Simulation summary

hybrid DFT (HSE06) run on β-Ga2O3 in C2/m, F on O's site next to N on O's site, charge +1, spin 1/2, on the O site with 3 Ga at a mean 1.91 Å and the O site with 3 Ga at a mean 1.87 Å, about C1 symmetry, nucleus: Ga with 4 O at 1.83 to 1.89 Å, 3.41 Å from the atom with the most spin finished: ⁶⁹Ga nuclear quadrupole coupling eQV_zz/h = 19.7 MHz, asymmetry of the EFG tensor = 0.55, integrated spin magnetization in the atom's Voronoi volume = -0.001 electrons, p-projected spin magnetization within the atom's PAW sphere = -0.001 electrons
PBEsol on HSE06 geometries run on alpha-gallium nitride, Fe interstitial, charge +1, spin 3/2, about C3v symmetry, nucleus: Ga with 4 N at 1.94 to 1.97 Å, 4.06 Å from the atom with the most spin, mean of 3 alike finished: ⁶⁹Ga nuclear quadrupole coupling eQV_zz/h = 7.40 MHz, integrated spin magnetization in the atom's Voronoi volume = 0.007 electrons